First-principles data

Al on Ga's site with added H near the interface of amorphous HfO2 on amorphous InGa3Zn2O8, 3.0 Å into the amorphous InGa3Zn2O8 from interface 1
functional: r2SCAN
remark: one site in one model; not checked against measurements
binding energy of H relative to interstitial H at 4.9 Å into the amorphous InGa3Zn2O8, positive for bound, EF at the a-InGa3Zn2O8 VBM: 0.10 eV
binding energy versus interstitial H 4.9 Å into amorphous InGa3Zn2O8, positive if bound, EF at the center of the a-InGa3Zn2O8 band gap: 0.10 eV
E_bind (> 0 if bound) relative to interstitial H 4.9 Å into amorphous InGa3Zn2O8, EF at CBM (a-InGa3Zn2O8): 0.10 eV